Calculated properties

Formula  System  Theory  Remark  Ga 1s BE shift (initial state only) vs. mean Ga BE of the defect-free film [eV]  Ga 1s binding energy shift without final-state effects, relative to the same atom in the absence of the defect [eV]
glassy InGaZnO4  Ga atom (bonded to 4 O; 3.84 Å from the defect) at interstitial H (charge -1; as H on metal; nearest metals Zn at 1.7 Å, In at 1.9 Å, Zn at 2.7 Å, In at 2.9 Å and Ga at 3.3 Å)  DFT-r2SCAN  not checked against measurements; a learned potential made the glass; usually not the lowest form at this charge; includes a lasting rearrangement of the glass; without the cell's charged background, about 0.2 eV higher per unit of positive charge; with the core hole its sign may differ  -0.29  -0.23
amorphous oxide with a metal composition of In:Ga:Zn = 1:3:2  Ga atom (bonded to 4 O; 3.66 Å from the defect) at an O vacancy holding one H (charge -1; as H on metal; the missing O was bonded to 1 Ga and 3 Zn; nearest metals Ga at 1.6 Å, Zn at 1.6 Å, Ga at 2.0 Å, Ga at 3.2 Å and Ga at 3.3 Å)  DFT-r2SCAN  not checked against measurements; a learned potential made the glass; it may ionize in a larger cell; metals trap two of the electrons, and in HSE06 such forms are almost never as stable as charge +1; without the cell's charged background, about 0.2 eV higher per unit of positive charge; with the core hole its sign may differ  0.33  0.10